hexagonal La₂O₃(0001) hydroxylated to 10.0 OH/nm², reaction O-H* + O-ZrCl3* → (O)2ZrCl2* + HCl (later ligand exchange; following O-H* + ZrCl4 → O-ZrCl3* + HCl; the grafted Zr is bonded to one O and two OH of the surface), 1.20 nm² surface cell / transition-state theory on r2SCAN+rVV10 (remark: this method missed its lab check on barriers; a lower path may exist; may be largely strain; other bonds change too; the products lie above the transition state) / log10 k (k in s⁻¹) at 100 °C: -10.6 / log10 k (k in s⁻¹) at 200 °C: -5.5 / log10 k (k in s⁻¹) at 300 °C: -2.2 / log10 k (k in s⁻¹) at 400 °C: 0.2